{"compound": "CH₂NCCH adsorbate on the Al/Co-terminated CoAl(110) facet", "method": "r2SCAN+rVV10//rev-vdW-DF2", "remark": "the same calculation in rev-vdW-DF2 missed its lab check; the slab's lower magnetic state isn't used", "E_ads (negative if bound) [eV]": -3.90, "formation energy E_f with respect to gaseous CH₄, NH₃ and H₂ [eV]": 4.13}
{"compound": "the aqueous cleavage of the Si-N bond of Si(OH)F2-NHSiH3 (a cluster model of silicon nitride) by HF", "system": "3 further explicit waters, etchant at 1 mol/L, associative path", "method": "DLPNO-CCSD(T)/CBS//B3LYP-D4 plus ωB97M-V/SMD solvation", "remark": "this method missed its lab check; no saddle was found, so a constrained structure stands in for it", "G_rel of the 3rd TS (Si-N bond-breaking step, T = 25 °C, zero at isolated reactants) [kJ mol⁻¹]": -5.7}
{"compound": "amorphous InGaZnO4", "system": "Ga atom (bonded to 5 O at 1.90 to 2.00 Å), defect-free, quenched sample 2", "method": "r2SCAN meta-GGA", "remark": "such values missed their lab check; a learned potential made the glass; the sign means little, as η is near 1", "NQCC C_Q for Ga-71 [MHz]": 10.2, "asymmetry η_Q of the quadrupole coupling tensor": 0.95}
{"compound": "gas-phase dissociative electron attachment e⁻ + nPrOH → CH2CH2OH⁻ + CH3", "system": "parent molecule: 1-propanol", "method": "CCSD(T)//ωB97X-D3(BJ)", "remark": "not checked against measurements", "E_th (thermochemical, 0 K) [eV]": 3.13}